Q: What does optB88-vdW//rev-vdW-DF2 give for the reaction CCHCCHCH(C)O* + O* → CCHCCCH(C)O* + OH* on Ru(10-15) (remark: not checked against measurements)?
A: The surface reaction energy ΔE, each adsorbate in its own cell is 0.65 eV.

Task: estimate the PBE0-D3(BJ) on r2SCAN+rVV10 geometries result for the reaction Si-O + NH3 → Si-NH2 + H-O of one molecule with one Si-O bond in Si2N2O with an amorphous structure (for a single site chosen for its low-energy product, bond length 1.67 Å, the Si under attack bound to 2 O and 2 N and the departing O to 2 Si at 89° to that bond) (remark: the same calculation in r2SCAN+rVV10 missed its lab check on reaction energies; a learned potential made the glass; other bonds change too).
Answer: energy of the product minus that of the free molecule plus the empty glass -0.22 eV

Q: What does r2SCAN+rVV10//rev-vdW-DF2 give for the reaction ring-C6* → chain-C6* on Si-terminated tetragonal MoSi2(112) (chain-C6: a chain of bare carbon atoms, ring-C6: a ring of bare carbon atoms) (remark: not checked against measurements; a pose that displaces a surface atom is lower)?
A: The surface reaction energy ΔE, each adsorbate in its own cell is -2.27 eV.

Q: What does optB88-vdW//r2SCAN+rVV10 give for the reaction SiMe3(NMe2) → SiMe3* + NMe2* (with further changes of bonds; SiMe3(NMe2) = (dimethylamino)trimethylsilane) on bare C54-TiSi2(001) (1.57 nm² cell) (remark: not checked against measurements; other bonds change too; the slab has a lower form)?
A: The ΔE_rxn (separated reactants → adsorbed products, surface annealed) is -1.32 eV.